Task: estimate the LDA result for Hf4ZrSe10 [C2/m] (remark: doubtful: the gap is so narrow that the bands may be inverted).
Answer: hole eff. mass (directional harmonic avg.) 0.218 mₑ

Q: What does r2SCAN give for Zn6MoWN8 [Pm]?
A: The hole eff. mass (directional harmonic avg.) is 1.402 mₑ and the Zn3MoN4–Zn3WN4 mixing energy (Pmn21 endmembers as reference) is 0.114 meV per atom.